Simulation summary

Formula	Symmetry	Case	Theory	Remark	Result
HfZrO4 (hafnium zirconate)	Pc	Al incorporated on the Hf sublattice (AlHf), polar orthorhombic phase, Hf and Zr in alternate (001) planes, charge 0, spin 1/2, about C1 symmetry, nucleus: O with 1 Al at 1.97 Å, 1 Hf at 2.04 Å and 1 Zr at 2.17 Å, 2.46 Å from the atom with the most spin	PBEsol on HSE06 geometries	a lower, rearranged state exists	¹⁷O Fermi contact term -16.4 MHz; anisotropic ¹⁷O hyperfine coupling constant b (A∥ = a + 2b) -27.3 MHz; oxygen-17 quadrupole coupling constant (QCC) -1.92 MHz; net spin within the atom's Voronoi cell 0.175 electrons
monoclinic zirconium(IV) oxide	-	N incorporated on the O sublattice (NO), charge 0, spin 1/2, on the O site with 3 Zr at a mean 2.09 Å, about C1 symmetry, nucleus: O with 3 Zr at 2.05 to 2.15 Å, 2.83 Å from the atom with the most spin	PBEsol on HSE06 geometries	this charge is never the stable one	¹⁷O Fermi contact term -4.44 MHz; anisotropic ¹⁷O hyperfine coupling constant b (A∥ = a + 2b) -6.00 MHz; net spin within the atom's Voronoi cell 0.038 electrons
B4 zinc monoxide	-	defect pair of a Zn vacancy and N incorporated on the O sublattice (VZn–NO), charge 0, spin 1/2, about C1 symmetry, nucleus: O with 1 N at 1.37 Å and 2 Zn at 2.06 to 2.07 Å, part of the defect, 1.37 Å from the atom with the most spin	HSE06 hybrid DFT	this charge is never the stable one	¹⁷O Fermi contact term -33.4 MHz; anisotropic ¹⁷O hyperfine coupling constant b (A∥ = a + 2b) -40.2 MHz; oxygen-17 quadrupole coupling constant (QCC) -11.4 MHz; quadrupolar asymmetry parameter ηQ 0.22; net spin within the atom's Voronoi cell 0.220 electrons; local s-channel spin population (PAW-sphere projection) 0.005 electrons
α-quartz silicon(IV) oxide	P3_221	defect pair of the O self-interstitial and H at an interstitial site (O_{i}–H_{i}), charge 0, spin 1/2, about C1 symmetry, nucleus: O with 2 Si at 1.64 to 1.68 Å, 2.08 Å from the atom with the most spin	HSE06 hybrid DFT	-	¹⁷O Fermi contact term -30.1 MHz; anisotropic ¹⁷O hyperfine coupling constant b (A∥ = a + 2b) -44.6 MHz; oxygen-17 quadrupole coupling constant (QCC) 4.36 MHz; quadrupolar asymmetry parameter ηQ 0.86; net spin within the atom's Voronoi cell 0.247 electrons; local s-channel spin population (PAW-sphere projection) 0.006 electrons
InGaZnO4 (indium gallium zinc oxide)	P2/m	defect pair of the O self-interstitial and Mg incorporated on the Zn sublattice (O_{i}–Mg_{Zn}), Ga and Zn ordered in rows, charge +1, spin 1/2, about Cs symmetry, nucleus: O with 1 O at 1.33 Å, 1 Mg at 2.12 Å and 1 In at 2.23 Å, part of the defect and with the most spin, mean of 2 alike	r²SCAN on HSE06 geometries	in a test radical the isotropic part was over 25% off the all-electron value	¹⁷O Fermi contact term -59.1 MHz; anisotropic ¹⁷O hyperfine coupling constant b (A∥ = a + 2b) -77.3 MHz
c-diindium trioxide	-	Cu incorporated on the In sublattice (CuIn), charge +1, spin 3/2, on the In site with 6 O at a mean 2.18 Å, about C1 symmetry, nucleus: O with 1 Cu at 2.07 Å and 3 In at 2.18 to 2.26 Å, 2.07 Å from the atom with the most spin	HSE06 hybrid DFT	the ground state is unsure	¹⁷O Fermi contact term -17.3 MHz; anisotropic ¹⁷O hyperfine coupling constant b (A∥ = a + 2b) -8.16 MHz; oxygen-17 quadrupole coupling constant (QCC) 3.86 MHz; quadrupolar asymmetry parameter ηQ 0.47; net spin within the atom's Voronoi cell 0.225 electrons; local s-channel spin population (PAW-sphere projection) 0.008 electrons
anatase titanium(IV) oxide	-	defect pair of an O vacancy and Al incorporated on the Ti sublattice (VO–AlTi), charge +2, spin 1/2, about C1 symmetry, nucleus: O with 3 Ti at 2.05 to 2.23 Å, with the most spin	PBEsol on HSE06 geometries	the defect's images may have set the spin's place	¹⁷O Fermi contact term -25.4 MHz; anisotropic ¹⁷O hyperfine coupling constant b (A∥ = a + 2b) -96.8 MHz; oxygen-17 quadrupole coupling constant (QCC) -10.0 MHz; net spin within the atom's Voronoi cell 0.669 electrons
α-aluminum(III) oxide	-	defect pair of H at an interstitial site and H at an interstitial site (H_{i}–H_{i}), charge -1, spin 1/2, about C1 symmetry, nucleus: O with 4 Al at 1.86 to 2.11 Å and 1 H at 2.02 Å, 2.02 Å from the atom with the most spin	DD-PBE0 on HSE06 geometries	this charge is never the stable one	¹⁷O Fermi contact term -40.9 MHz; anisotropic ¹⁷O hyperfine coupling constant b (A∥ = a + 2b) -10.8 MHz; oxygen-17 quadrupole coupling constant (QCC) 2.05 MHz; net spin within the atom's Voronoi cell 0.058 electrons
sinoite (disilicon dinitride oxide)	-	N vacancy (VN), charge -2, spin 1/2, about C1 symmetry, nucleus: O with 2 Si at 1.61 to 1.68 Å, 3.44 Å from the atom with the most spin	r²SCAN on HSE06 geometries	in a test radical the isotropic part was over 25% off the all-electron value	¹⁷O Fermi contact term -9.62 MHz; anisotropic ¹⁷O hyperfine coupling constant b (A∥ = a + 2b) -3.02 MHz
monoclinic hafnium(IV) oxide	P2_1/c	defect pair of H at an interstitial site and H at an interstitial site (H_{i}–H_{i}), charge +1, spin 1/2, about C1 symmetry, nucleus: O with 4 Hf at 2.12 to 2.28 Å, 2.13 Å from the atom with the most spin	r²SCAN on HSE06 geometries	this charge is never the stable one; in a test radical the isotropic part was over 25% off the all-electron value	¹⁷O Fermi contact term -6.98 MHz; anisotropic ¹⁷O hyperfine coupling constant b (A∥ = a + 2b) -6.61 MHz
cubic Y2O3	Ia-3	vacancy of O next to a vacancy of O, charge -1, spin 1/2, about C2 symmetry, nucleus: O with 4 Y at 2.22 to 2.32 Å, 4.58 Å from the atom with the most spin, mean of 2 alike	r²SCAN on HSE06 geometries	in a test radical the isotropic part was over 25% off the all-electron value	¹⁷O Fermi contact term -4.60 MHz; anisotropic ¹⁷O hyperfine coupling constant b (A∥ = a + 2b) -1.01 MHz
rocksalt magnesium monoxide	-	Mg vacancy (VMg), charge 0, spin 1, about D4h symmetry, nucleus: O with 5 Mg at 2.01 to 2.06 Å, 3.05 Å from the atom with the most spin, mean of 4 alike	r²SCAN on HSE06 geometries	HSE06, which gave the structure, may spread the hole too far; in a test radical the isotropic part was over 25% off the all-electron value	¹⁷O Fermi contact term -4.72 MHz; anisotropic ¹⁷O hyperfine coupling constant b (A∥ = a + 2b) 3.47 MHz
beta-gallium sesquioxide	-	N at an interstitial site (N_{i}), charge +1, spin 1, about Cs symmetry, nucleus: O with 1 N at 1.22 Å and 1 Ga at 2.01 Å, 1.22 Å from the atom with the most spin	r²SCAN on HSE06 geometries	in a test radical the isotropic part was over 25% off the all-electron value	¹⁷O Fermi contact term -45.9 MHz; anisotropic ¹⁷O hyperfine coupling constant b (A∥ = a + 2b) 29.2 MHz
tetragonal strontium titanium trioxide	I4/mcm	Cu incorporated on the Ti sublattice (CuTi), charge -2, spin 1/2, about C1 symmetry, nucleus: O with 1 Ti at 1.82 Å, 1 Cu at 2.06 Å and 4 Sr at 2.56 to 2.91 Å, 2.06 Å from the atom with the most spin	DD-PBE0 on HSE06 geometries	some of the distortion may be the host's own	¹⁷O Fermi contact term -22.3 MHz; anisotropic ¹⁷O hyperfine coupling constant b (A∥ = a + 2b) -5.76 MHz; oxygen-17 quadrupole coupling constant (QCC) -1.27 MHz; net spin within the atom's Voronoi cell 0.029 electrons
4H-carborundum	-	defect pair of O at an interstitial site and N at an interstitial site (O_{i}–N_{i}), 4H polytype, charge 0, spin 1/2, about Cs symmetry, nucleus: O with 1 C at 1.36 Å and 3 Si at 1.81 to 2.10 Å, part of the defect, 2.11 Å from the atom with the most spin	PBEsol on HSE06 geometries	this charge is never the stable one	¹⁷O Fermi contact term -3.56 MHz; anisotropic ¹⁷O hyperfine coupling constant b (A∥ = a + 2b) -16.4 MHz; oxygen-17 quadrupole coupling constant (QCC) -7.09 MHz; net spin within the atom's Voronoi cell 0.089 electrons
alpha-quartz germanium(IV) oxide	P3_121	O vacancy (VO), charge +1, spin 1/2, about C1 symmetry, nucleus: O with 2 Ge at 1.74 to 1.77 Å, 1.77 Å from the atom with the most spin, the higher in isotropic coupling's size of 2 such	HSE06 hybrid DFT	this charge is never the stable one	¹⁷O Fermi contact term -106 MHz; anisotropic ¹⁷O hyperfine coupling constant b (A∥ = a + 2b) -12.3 MHz; oxygen-17 quadrupole coupling constant (QCC) -7.98 MHz; quadrupolar asymmetry parameter ηQ 0.46; net spin within the atom's Voronoi cell 0.082 electrons; local s-channel spin population (PAW-sphere projection) 0.012 electrons